Compound  Space group  Functional  Result  measured
Cs₂BiSb₂  Fmmm  HSE06 hybrid DFT  calculated smallest valence-to-conduction band separation at the same k-point 0.44 eV; calculated band gap including spin-orbit coupling 0.42 eV; calculated spin-orbit-corrected direct band-gap energy 0.42 eV  -
As2Se3  R-3m  GW (G0W0@r²SCAN)  calculated smallest valence-to-conduction band separation at the same k-point 0.75 eV; QP weight at the VBM 0.75; QP weight at the CBM 0.77; calculated band gap including spin-orbit coupling 0.68 eV; calculated spin-orbit-corrected direct band-gap energy 0.68 eV  As2Se3 (amorphous): optical gap = 1.76 eV (298 K, Tauc gap); As2Se3 (phase not stated): smallest direct gap = 2.0 eV (single crystal, 300 K, optical absorption)